Calculated properties

| Formula | Symmetry | System | Method | Remark | Result |
|---|---|---|---|---|---|
| B1 Ga2 In1 P3 Sb1 | Amm2 | - | r2SCAN+SOC | - | harmonic average of the effective mass of holes over crystal directions 0.186 m₀; energy relative to the composition-weighted average of In₃BP₃Sb and Ga₃BP₃Sb in their Amm2 forms 0.550 meV/atom |
| Bi1 S3 Sc1 | P2₁/m | - | DFT (PBEsol) | - | harmonic average of the effective mass of holes over crystal directions 0.531 m₀; GH 17.27 GPa; Hill-averaged Young's modulus 44.35 GPa; ν (Hill average) 0.284; polycrystalline longitudinal sound velocity 3.489 km/s |
| Bi1 Cs1 I6 Pb1 | P312 | - | r2SCAN meta-GGA | doubtful | harmonic average of the effective mass of holes over crystal directions 8.342 m₀ |
| Ag2 Al1 O4 Sc1 | P3̄m1 | 1/1 superlattice | SCAN | doubtful | harmonic average of the effective mass of holes over crystal directions 0.781 m₀ |
| Hf1 Mg2 N4 Zr1 | P2/m | - | DFT (PBEsol) | - | harmonic average of the effective mass of holes over crystal directions 0.470 m₀; GH 134.8 GPa; Hill-averaged Young's modulus 327.2 GPa; ν (Hill average) 0.213; polycrystalline longitudinal sound velocity 7.314 km/s |
| Rb3AgI2 | Immm | - | r2SCAN meta-GGA | - | harmonic average of the effective mass of holes over crystal directions 1.865 m₀ |
| B1 Ba1 Ca1 F1 O3 | P6̄ | - | DFT (PBEsol) | - | harmonic average of the effective mass of holes over crystal directions 1.676 m₀; GH 31.34 GPa; Hill-averaged Young's modulus 82.87 GPa; second-order elastic constant C11 109.0 GPa; second-order elastic constant C12 60.08 GPa |
| Cd1 Mg1 O2 | Pmmn | - | DFT (PBEsol) | - | harmonic average of the effective mass of holes over crystal directions 1.296 m₀; GH 70.42 GPa; Hill-averaged Young's modulus 182.5 GPa; ν (Hill average) 0.296; polycrystalline longitudinal sound velocity 6.258 km/s |
| In4 P3 Sb1 | I4̄2m | - | r2SCAN meta-GGA | - | harmonic average of the effective mass of holes over crystal directions 0.115 m₀ |
| As1 Cs1 Sr1 | P4/nmm | - | BEEF-vdW | - | harmonic average of the effective mass of holes over crystal directions 1.082 m₀; GH 7.61 GPa; Hill-averaged Young's modulus 19.74 GPa; second-order elastic constant C11 33.07 GPa; second-order elastic constant C12 4.56 GPa |
| Cs1 Ga1 H1 Sb1 | P3m1 | - | r2SCAN meta-GGA | doubtful | harmonic average of the effective mass of holes over crystal directions 0.131 m₀ |
| Ag2 Be1 I4 | I4̄2m | - | DFT (PBEsol) | - | harmonic average of the effective mass of holes over crystal directions 0.538 m₀; GH 7.05 GPa; Hill-averaged Young's modulus 18.69 GPa; second-order elastic constant C11 23.58 GPa; second-order elastic constant C12 11.31 GPa |
| In3BP3Sb | Amm2 | - | DFT (PBEsol) | - | harmonic average of the effective mass of holes over crystal directions 0.081 m₀; GH 36.00 GPa; Hill-averaged Young's modulus 92.17 GPa; ν (Hill average) 0.280; theoretical Vickers hardness (Hv, empirical model) 5.436 GPa |
| Bi1 Ca2 K2 Sb1 | P4mm | - | SCAN | doubtful | harmonic average of the effective mass of holes over crystal directions 2.205 m₀ |
| Al1 Cs1 Te2 | C2/c | - | DFT (PBEsol) | - | harmonic average of the effective mass of holes over crystal directions 0.774 m₀; GH 5.92 GPa; Hill-averaged Young's modulus 15.20 GPa; ν (Hill average) 0.284; polycrystalline longitudinal sound velocity 2.119 km/s; aggregate shear-wave velocity VS 1.165 km/s |
| Ba4 O3 | P4̄3m | - | AM05 | doubtful: the gap is so narrow that the bands may be inverted | harmonic average of the effective mass of holes over crystal directions 0.501 m₀ |
| S1 Se1 Te2 Zn4 | Cm | - | r2SCAN+SOC | - | harmonic average of the effective mass of holes over crystal directions 0.218 m₀ |
| Ca3 K2 Rb2 Sb4 Sr1 | Fmm2 | - | DFT (PBEsol) | doubtful: two programs disagree under PBEsol | harmonic average of the effective mass of holes over crystal directions 1.060 m₀ |
| As1 Mg1 P1 Sn1 | I2₁2₁2₁ | - | GLLB-SC | - | harmonic average of the effective mass of holes over crystal directions 0.339 m₀ |
| B1 Br2 Mg1 O3 Tl1 Zn1 | R3 | - | DFT (PBEsol) | - | harmonic average of the effective mass of holes over crystal directions 2.410 m₀; GH 12.30 GPa; Hill-averaged Young's modulus 33.11 GPa; second-order elastic constant C11 87.38 GPa; second-order elastic constant C12 37.84 GPa |
| Ba2CaB2O6 | R-3m | - | DFT (PBEsol) | - | harmonic average of the effective mass of holes over crystal directions 1.503 m₀ |
| Ge2 Si2 Sn1 | Cm | - | r2SCAN meta-GGA | doubtful: the gap is so narrow that the bands may be inverted | harmonic average of the effective mass of holes over crystal directions 0.119 m₀ |
| As2 Li2 Mg1 Zn1 | P4̄m2 | - | mBJ | - | harmonic average of the effective mass of holes over crystal directions 0.308 m₀ |
| K1 Li1 Te2 Zn1 | I4̄m2 | - | DFT (PBEsol) | doubtful | harmonic average of the effective mass of holes over crystal directions 0.623 m₀ |
| La1 O4 Y1 | P1 | - | DFT (PBEsol) | - | harmonic average of the effective mass of holes over crystal directions 1.409 m₀; GH 52.14 GPa; Hill-averaged Young's modulus 135.1 GPa; highest zone-center phonon frequency of the computed cell 849.9 cm⁻¹; energy relative to the composition-weighted average of LaO₂ and YO₂ in their Amm2 forms 12.44 meV/atom; ν (Hill average) 0.295 |
| Al4 As1 Sb3 | P4̄3m | - | revTPSS | - | harmonic average of the effective mass of holes over crystal directions 0.198 m₀; energy relative to the composition-weighted average of AlAs and AlSb in their F4̄3m forms 24.42 meV/atom |
| I1 Li6 N1 O5 | F4̄3m | - | r2SCAN meta-GGA | doubtful | harmonic average of the effective mass of holes over crystal directions 2.997 m₀ |
| Bi2 K1 Mg2 Na1 | P4mm | - | LAK | doubtful: the gap is so narrow that the bands may be inverted | harmonic average of the effective mass of holes over crystal directions 0.090 m₀ |
| S1 Te2 Zn3 | C222 | - | r2SCAN meta-GGA | - | harmonic average of the effective mass of holes over crystal directions 0.348 m₀ |
| Ag2 B1 Ga1 Se4 | I4̄ | - | r2SCAN meta-GGA | doubtful | harmonic average of the effective mass of holes over crystal directions 0.714 m₀ |
| As1 Ca2 F1 | Pmmn | - | r2SCAN meta-GGA | - | harmonic average of the effective mass of holes over crystal directions 0.365 m₀ |
| Mo3 S8 W1 | P6̄m2 | - | GFN1-xTB (tight binding) | doubtful: it relaxed to a cell whose proportions differ from the given one's by over 8% | harmonic average of the effective mass of holes over crystal directions 0.861 m₀; GH 27.13 GPa; Hill-averaged Young's modulus 70.06 GPa; second-order elastic constant C11 163.1 GPa; second-order elastic constant C12 41.56 GPa |